Computed values

- an O vacancy with added N near the interface of amorphous Al2O3 on amorphous InGaZn4O7, 0.7 Å into the amorphous Al2O3 from interface 1: HISS (remark: one site in one model; includes a wider rearrangement of the stack; not checked against measurements) dissociation energy for release of a free N atom, defect charge q = +1 in both initial and final states 3.37 eV, dissociation energy for release of a free N atom, defect charge q = 0 in both initial and final states 5.77 eV
- V_O–N complex near the a-HfO₂/a-InGaZn₄O₇ interface, 0.9 Å into the amorphous InGaZn4O7 from interface 2: DFT (r2SCAN) (remark: one site in one model; not checked against measurements) dissociation energy for release of a free N atom, defect charge q = 0 in both initial and final states 3.91 eV, binding energy with respect to atomic N (positive = exothermic binding) at EF = EC of amorphous InGaZn₄O₇ 4.45 eV
- an O vacancy with added N near the interface of amorphous SiO2 on amorphous InGaZnO4, 0.7 Å into the amorphous InGaZnO4 from interface 2: HISS (remark: one site in one model; not checked against measurements) dissociation energy for release of a free N atom, defect charge q = +1 in both initial and final states 3.87 eV, dissociation energy for release of a free N atom, defect charge q = 0 in both initial and final states 5.14 eV
- V_O–N complex near the a-Al₂O₃/a-InGa₃Zn₂O₈ interface, 0.4 Å into the amorphous Al2O3 from interface 2: DFT (r2SCAN) (remark: one site in one model; includes a wider rearrangement of the stack; a lower structure may be missing; not checked against measurements) dissociation energy for release of a free N atom, defect charge q = +2 in both initial and final states 3.56 eV, binding energy with respect to atomic N (positive = exothermic binding) at EF = EC of amorphous InGa₃Zn₂O₈ 4.24 eV
- an O vacancy with added N near the interface of amorphous HfO2 on amorphous InGa3Zn2O8, 0.7 Å into the amorphous InGa3Zn2O8 from interface 1: HISS (remark: one site in one model; not checked against measurements) dissociation energy for release of a free N atom, defect charge q = 0 in both initial and final states 3.58 eV, binding energy with respect to atomic N (positive = exothermic binding) at EF = EC of amorphous InGa₃Zn₂O₈ 4.29 eV
- V_O–N complex near the a-Al₂O₃/bixbyite In₂O₃(001) interface, 1.9 Å into the amorphous Al2O3 from interface 1: hybrid DFT (HSE06) (remark: one site in one model; not checked against measurements) dissociation energy for release of a free N atom, defect charge q = 0 in both initial and final states 5.70 eV
- V_O–N complex near the a-Al₂O₃/a-InGaZnO₄ interface, 1.5 Å into the amorphous InGaZnO4 from interface 1: hybrid DFT (HSE06) (remark: one site in one model; a nearby site is lower; a lower state of another sort isn't counted; a lower structure may be missing; not checked against measurements) dissociation energy for release of a free N atom, defect charge q = +2 in both initial and final states 2.69 eV
- an O vacancy with added N near the interface of amorphous Al2O3 on amorphous In3GaZn2O8, 0.4 Å into the amorphous In3GaZn2O8 from interface 1: HISS (remark: one site in one model; a lower structure may be missing; the passivant doesn't stay bonded at the defect; not checked against measurements) dissociation energy for release of a free N atom, defect charge q = +2 in both initial and final states -0.39 eV, binding energy with respect to atomic N (positive = exothermic binding) at EF = EV of amorphous In₃GaZn₂O₈ -0.39 eV